DFT results

gas-phase reaction SiPh(OMe)3 → SiHPh(OMe)2 + HCHO by ωB97M(2)//PBE0-D3(BJ) (remark: not checked against measurements) => ΔH_298K for the reaction 203.0 kJ/mol
gas-phase reaction SiH3(NiPr2) + H2O → SiH3(OH) + HNiPr2 by ωB97M(2)//PBE0-D3(BJ) (remark: not checked against measurements) => ΔH_298K for the reaction -45.1 kJ/mol
gas-phase reaction Hacac → CH3C(OH)CHCO + CH3, Hacac: acetylacetone (enol) by rev-vdW-DF2//PBE0-D3(BJ) => ΔH_298K of reaction 368.2 kJ/mol
the gas-phase ligand exchange AlH(CH3)2 + AlI3 → AlH(CH3)I + Al(CH3)I2 by ωB97M-V//ωB97X-D3(BJ) (remark: not checked against measurements) => 298 K reaction enthalpy -26.3 kJ/mol, free enthalpy of reaction ΔrG at 100 °C and 1 bar -35.5 kJ/mol, free enthalpy of reaction ΔrG at 200 °C and 1 bar -38.3 kJ/mol, free enthalpy of reaction ΔrG at 300 °C and 1 bar -41.1 kJ/mol, free enthalpy of reaction ΔrG at 400 °C and 1 bar -44.0 kJ/mol
gas-phase reaction InMe2(iBu) → InHMe2 + Me2C=CH2 by ωB97M-V//PBE0-D3(BJ) (remark: not checked against measurements) => ΔH_298K for the reaction 83.7 kJ/mol, Gibbs free energy of reaction at 298 K and 1 bar 36 kJ/mol, Gibbs free energy of reaction at 500 K and 1 bar 0.0 kJ/mol, Gibbs free energy of reaction at 700 K and 1 bar -35 kJ/mol
gas-phase reaction GeMe3(NHEt) → GeHMe3 + HN=CHMe by ωB97M-V//PBE0-D3(BJ) (remark: not checked against measurements) => ΔH_298K for the reaction 97.4 kJ/mol, Gibbs free energy of reaction at 298 K and 1 bar 51 kJ/mol, Gibbs free energy of reaction at 500 K and 1 bar 18 kJ/mol, Gibbs free energy of reaction at 700 K and 1 bar -15 kJ/mol
the gas-phase protolysis MoO2Cl2 + HI → MoO2ClI + HCl by PW6B95-D3(BJ)//ωB97X-D3(BJ) (remark: the same calculation in ωB97M-V missed its lab check on transition metals' reaction enthalpies) => 298 K reaction enthalpy -3.1 kJ/mol
gas-phase ligand exchange Rh(acac)(cod) + Si2H6 → RhH(cod) + CH3C(O)CHC(CH3)OSiH2SiH3, acac: acetylacetonate, cod: 1,5-cyclooctadiene by ωB97M-V//ωB97X-D3(BJ) (remark: not checked against measurements) => 298 K reaction enthalpy 143.4 kJ/mol, free enthalpy of reaction ΔrG at 100 °C and 1 bar 128.2 kJ/mol, free enthalpy of reaction ΔrG at 200 °C and 1 bar 123.9 kJ/mol, free enthalpy of reaction ΔrG at 300 °C and 1 bar 119.7 kJ/mol, free enthalpy of reaction ΔrG at 400 °C and 1 bar 115.4 kJ/mol
the gas-phase reaction SiMe3(tBu) → SiHMe3 + Me2C=CH2 by ωB97M-V//PBE0-D3(BJ) (remark: not checked against measurements) => ΔH_298K for the reaction 105.6 kJ/mol, Gibbs free energy of reaction at 298 K and 1 bar 53 kJ/mol, Gibbs free energy of reaction at 500 K and 1 bar 16 kJ/mol, Gibbs free energy of reaction at 700 K and 1 bar -20 kJ/mol
ligand redistribution WOF4(g) + Si2H6(g) → WH(O)F3(g) + SiH3SiH2F(g) by PBE0-D3(BJ)//ωB97X-D3(BJ) (remark: not checked against measurements) => 298 K reaction enthalpy 20.2 kJ/mol
gas-phase reaction SnCl3(StBu) → SnCl3(SH) + Me2C=CH2 by PBE0-D3(BJ) (remark: not checked against measurements) => ΔH_298K for the reaction 91.9 kJ/mol, entropy change of the reaction at 298 K and 1 bar 193 J/(mol K)
the gas-phase reaction Li(OMe) → LiH + HCHO by ωB97M(2)//PBE0-D3(BJ) (remark: not checked against measurements) => ΔH_298K for the reaction 226.1 kJ/mol
gas-phase reaction Ir(EtCp)(cod) + H2O → Ir(OH)(cod) + EtCpH, cod: 1,5-cyclooctadiene by ωB97M(2)//PBE0-D3(BJ) (remark: not checked against measurements) => ΔH_298K for the reaction 239.3 kJ/mol
reaction of RuCl4 with SiH4 to form Ru(SiH3)Cl3 and HCl in the gas phase by PW6B95-D3(BJ)//ωB97X-D3(BJ) (remark: not checked against measurements; a ground state's spin is unsure; a species has a lower, rearranged form) => 298 K reaction enthalpy -40.7 kJ/mol
gas-phase reaction SeHEt → SeH2 + C2H4 by ωB97M-V//PBE0-D3(BJ) (remark: not checked against measurements) => ΔH_298K for the reaction 86.5 kJ/mol, Gibbs free energy of reaction at 298 K and 1 bar 47 kJ/mol, Gibbs free energy of reaction at 500 K and 1 bar 20 kJ/mol, Gibbs free energy of reaction at 700 K and 1 bar -7 kJ/mol
gas-phase reaction WO2(NMe2)2 → WO2H(NMe2) + MeN=CH2 by PBE0-D3(BJ) (remark: not checked against measurements) => ΔH_298K for the reaction 185.1 kJ/mol, entropy change of the reaction at 298 K and 1 bar 175 J/(mol K)
gas-phase reaction IrHBr2 → IrBr + HBr by PBE0-D3(BJ) (remark: not checked against measurements; spin-orbit coupling is treated only roughly) => ΔH_298K for the reaction 261.8 kJ/mol, entropy change of the reaction at 298 K and 1 bar 126 J/(mol K)
gas-phase reaction SiF3(NHiPr) → SiF3(NH2) + propene by PBE0-D3(BJ) (remark: not checked against measurements) => ΔH_298K for the reaction 77.7 kJ/mol, entropy change of the reaction at 298 K and 1 bar 176 J/(mol K)
gas-phase reaction Ir(iPr-amd)(CO)2 + NH3 → Ir(NH2)(CO)2 + HiPr-amd, iPr-amd: N,N'-diisopropylacetamidinato by r2SCAN-D4//PBE0-D3(BJ) (remark: not checked against measurements) => ΔH_298K for the reaction 122.6 kJ/mol
gas-phase reaction TeEt2 + H2O → TeEt(OH) + C2H6 by ωB97M-V//PBE0-D3(BJ) (remark: not checked against measurements) => ΔH_298K for the reaction 20.1 kJ/mol, Gibbs free energy of reaction at 298 K and 1 bar 17 kJ/mol, Gibbs free energy of reaction at 500 K and 1 bar 14 kJ/mol, Gibbs free energy of reaction at 700 K and 1 bar 12 kJ/mol
gas-phase reaction MoH2Cp2 + B(OH)(OSiH3)2 → MoH(OB(OSiH3)2)Cp2 + H2, second reactant: a molecular model of boron's hydroxyl; surface modeled: silica by PBE0-D3(BJ)//ωB97X-D3(BJ) (remark: not checked against measurements) => 298 K reaction enthalpy 14.9 kJ/mol
the gas-phase reaction HfCp2Me2 + H2O → HfCpMe2(OH) + CpH by ωB97M-V//PBE0-D3(BJ) (remark: not checked against measurements) => ΔH_298K for the reaction 23.9 kJ/mol, Gibbs free energy of reaction at 298 K and 1 bar 7 kJ/mol, Gibbs free energy of reaction at 500 K and 1 bar -5 kJ/mol, Gibbs free energy of reaction at 700 K and 1 bar -16 kJ/mol
gas-phase abstraction Ni(dmap)2 + OH → Ni(CH3N(CH3)CHCH(CH3)O)(dmap) + H2O, dmap: 1-dimethylamino-2-propoxide by ωB97M-V//ωB97X-D3(BJ) (ωB97X-V for some structures) (remark: this method missed its lab check on transition metals' reaction enthalpies; spin-contaminated) => 298 K reaction enthalpy -100.4 kJ/mol, free enthalpy of reaction ΔrG at 100 °C and 1 bar -116.8 kJ/mol, free enthalpy of reaction ΔrG at 200 °C and 1 bar -120.6 kJ/mol, free enthalpy of reaction ΔrG at 300 °C and 1 bar -124.5 kJ/mol, free enthalpy of reaction ΔrG at 400 °C and 1 bar -128.2 kJ/mol
gas-phase reaction Hf(N(CH3)2)3Cp + C6H5OH → Hf(OC6H5)(N(CH3)2)3 + CpH, second reactant: a molecular model of a phenolic hydroxyl; surface modeled: an oxidised carbon mask, or a resist by PBE0-D3(BJ)//ωB97X-D3(BJ) (remark: not checked against measurements) => 298 K reaction enthalpy 1.9 kJ/mol
gas-phase reaction Ta(NEt2)5 + H2S → Ta(NEt2)4(SH) + HNEt2 by PBE0-D3(BJ) (remark: not checked against measurements) => ΔH_298K for the reaction -60.7 kJ/mol, entropy change of the reaction at 298 K and 1 bar 55 J/(mol K)
gas-phase reaction Al(CH3CH(CH2)CH3)2F → Al(CH3CH(CH2)CH3)F + CH3CH(CH2)CH3 by optB88-vdW//PBE0-D3(BJ) (remark: not checked against measurements) => ΔH_298K of reaction 304.1 kJ/mol
gas-phase reaction Si(CH3)3(NHSi(CH3)3) + Si(O)(OSiH3)3 → Si(CH2)(CH3)2(NHSi(CH3)3) + Si(OH)(OSiH3)3, second reactant: a molecular model of a non-bridging oxygen, which is an Si-O radical; surface modeled: silica by r2SCAN-D4//ωB97X-D3(BJ) (remark: not checked against measurements) => 298 K reaction enthalpy -86.4 kJ/mol
the gas-phase reaction Cu(P(CH3)3)Cp → CuCp + P(CH3)3 by r2SCAN+rVV10//PBE0-D3(BJ) (remark: not checked against measurements) => ΔH_298K of reaction 257.9 kJ/mol
gas-phase reaction SiH(CH3)3 → Si(CH3)3 + H by PBE0-D3(BJ) (remark: not checked against measurements) => ΔH_298K of reaction 373.8 kJ/mol, ΔrS(298 K, 1 bar) 120 J/(mol K)
gas-phase reaction Ru(chd)(CO)2 + Si(OH)2(OSiH3)2 → RuH(OSi(OH)(OSiH3)2)(chd)(CO)2, second reactant: a molecular model of a geminal silanol; surface modeled: silica; chd: 1,3-cyclohexadiene by ωB97M-V//ωB97X-D3(BJ) (ωB97X-V for some structures) (remark: not checked against measurements; the new group bends back onto the metal, which a surface may not allow) => 298 K reaction enthalpy -44.3 kJ/mol, free enthalpy of reaction ΔrG at 100 °C and 1 bar 36.3 kJ/mol, free enthalpy of reaction ΔrG at 200 °C and 1 bar 58.5 kJ/mol, free enthalpy of reaction ΔrG at 300 °C and 1 bar 80.6 kJ/mol, free enthalpy of reaction ΔrG at 400 °C and 1 bar 102.7 kJ/mol
the gas-phase reaction Al(C2H5)2(acac) → AlH(C2H5)(acac) + C2H4, acac: acetylacetonate by CCSD(T)//PBE0-D3(BJ) (remark: not checked against measurements) => ΔH_298K of reaction 117.2 kJ/mol
gas-phase reaction AlH(CH3)Br → Al(CH3) + HBr by ωB97M-V//PBE0-D3(BJ) (remark: this method missed its lab check) => ΔH_298K of reaction 266.9 kJ/mol